{"formula": "Pt₅Mg₆", "sg": "Cmmm", "xc": "r²SCAN", "N(EF) with SOC [per eV per atom]": 0.31, "cohesive energy including spin-orbit coupling [eV per atom]": 4.06}
{"formula": "Nb₃Ta₈", "sg": "C2/m", "xc": "r²SCAN", "B0 [GPa]": 195}
{"formula": "PbCN2", "sg": "Pnma", "xc": "r2SCAN+rVV10", "main component Vzz of the EFG tensor at Pb [×10²¹ V/m²]": -24.7, "EFG asymmetry parameter η at the Pb site": 0.08, "main component Vzz of the EFG tensor at C [×10²¹ V/m²]": -3.81, "EFG asymmetry parameter η at the C site": 0.01}
{"formula": "scheelite-type ReAgO₄", "xc": "r²SCAN", "main component Vzz of the EFG tensor at O [×10²¹ V/m²]": 3.47, "EFG asymmetry parameter η at the O site": 0.48, "magnitude of the O quadrupole coupling constant [MHz]": 2.15, "highest ν_NQR(O) [MHz]": 0.619}